Formula; Space group; Case; Method; Mean atomic volume [A^3/atom]
Mg4Se3S; P63mc; -; PET-OMat-S (machine-learned potential); 25.9
lead tin telluride PbSnTe2; R3m; -; r2SCAN; 35.4
Y-Zr-Zn-Cd compound Y2Zr2ZnCd3; I4mm; -; PBEsol; 22.1
Ga3Al2N4P; Cm; -; PET-OMat-S (machine-learned potential); 12.7
zirconium mercury nitride Zr2HgN; Cmcm; -; PBEsol; 16.4
In3Al2N3As2; R3m; at 1.5 GPa; HISS; 17.3
Ga3BN2P2; P3m1; -; PBEsol; 13.5
Sc-Al-Tl compound Sc2AlTl; Fm-3m; -; PBEsol; 20.7
scandium gallium nitride Sc3Ga2N5; C2/m; -; PBEsol; 10.5
Mg2Pd3Sb; P-3m1; -1.2% biaxial strain in the (0001) plane; r2SCAN+SOC; 16.3
Hf2Zr3Rh; R-3m; -; SevenNet-l3i5 (machine-learned potential); 21.5
Hg2CuTi-type Ti2CoAl; -; -; PBEsol; 13.9
niobium zinc chloride Nb2ZnCl6; C2/m; -; r2SCAN+D3(BJ)+SOC; 20.6
hafnium gallium nitride Hf2GaN; P63/mmc; -; HSE06; 15.4
Ca2Cu2PAs; P-6m2; +0.8% uniaxial strain along [1-100]; MACE-MPA-0 (machine-learned potential); 19.6
tantalum tungsten rhenium phosphide TaW2ReP4; P-6m2; -; PBEsol; 14.4